Simulation summary

H transfer from adsorbed Si3H8 to the Mo/Si-terminated tetragonal MoSi2(110) surface to give SiH3SiH2SiH2* and H* / rev-vdW-DF2 (remark: it probably has a faster way to split) / breaking Si-H bond distance at the TS 3.58 Å / modulus of the imaginary harmonic frequency of the transition structure on a rigid slab 470 cm^-1 / net adsorbate charge at the transition state from Bader analysis -1.15 e / ZPE correction to the forward barrier -0.04 eV
splitting of surface-bound SiH2OCH(CH2N(CH3)2)(CH3) into surface-bound SiHOCH(CH2N(CH3)2)(CH3) and one hydrogen adatom on the NiSi(111) face terminated by both nickel and silicon / rev-vdW-DF2 (remark: the barrier may be too low, as DFT didn't follow the whole path) / breaking Si-H bond distance at the TS 2.17 Å / modulus of the imaginary harmonic frequency of the transition structure on a rigid slab 495 cm^-1 / net adsorbate charge at the transition state from Bader analysis -0.06 e / ZPE correction to the forward barrier -0.08 eV